orthorhombic In4PdCa [Cmcm] by r2SCAN meta-GGA -> resistivity times mean free path along worst axis 21.1 ×10⁻¹⁶ Ω m²
tetragonal Nb2ScGe2 [P4/mbm] by r2SCAN meta-GGA -> resistivity times mean free path along worst axis 73.8 ×10⁻¹⁶ Ω m²
rhombohedral AuY8Se4S3 [R-3m] by r2SCAN meta-GGA -> resistivity times mean free path along worst axis 30.6 ×10⁻¹⁶ Ω m²
LaPd6Si4 [P-6m2] by r2SCAN meta-GGA -> resistivity times mean free path along worst axis 24.4 ×10⁻¹⁶ Ω m²
orthorhombic Ag2SbTe3 [Immm] by r2SCAN+rVV10 -> resistivity times mean free path along worst axis 20.8 ×10⁻¹⁶ Ω m²
Y2Ru2B2C [C2/m] by r2SCAN meta-GGA -> resistivity times mean free path along worst axis 60.2 ×10⁻¹⁶ Ω m²
monoclinic W2La2Si2C [C2/m] by r2SCAN meta-GGA -> resistivity times mean free path along worst axis 44.6 ×10⁻¹⁶ Ω m²
monoclinic Fe3MnP4 [Pm] by r2SCAN meta-GGA -> resistivity times mean free path along worst axis 66.9 ×10⁻¹⁶ Ω m²
orthorhombic NdSb2 [Cmce] by r2SCAN+rVV10 -> resistivity times mean free path along worst axis 267 ×10⁻¹⁶ Ω m²
monoclinic Y3La4S8 [C2/m] by r2SCAN+rVV10 -> resistivity times mean free path along worst axis 23.6 ×10⁻¹⁶ Ω m²
Ti2Cu2In [P4/mbm] by r2SCAN meta-GGA -> resistivity times mean free path along worst axis 127 ×10⁻¹⁶ Ω m²
monoclinic Pd2Mg3Ca2 [C2/m] by r2SCAN meta-GGA -> resistivity times mean free path along worst axis 17.3 ×10⁻¹⁶ Ω m²
tetragonal TlRe2Hf3 [P4/mmm] by r2SCAN meta-GGA -> resistivity times mean free path along worst axis 50.1 ×10⁻¹⁶ Ω m²
tetragonal RuTa2Hf2 [I4/mmm] by r2SCAN meta-GGA -> resistivity times mean free path along worst axis 24.6 ×10⁻¹⁶ Ω m²
tetragonal BeOs4Ti5 [P4/mmm] by r2SCAN meta-GGA -> resistivity times mean free path along worst axis 46.7 ×10⁻¹⁶ Ω m²
monoclinic Co3ScAs2 [C2/m] by r2SCAN meta-GGA -> resistivity times mean free path along worst axis 61.5 ×10⁻¹⁶ Ω m², spin polarisation of current -3 %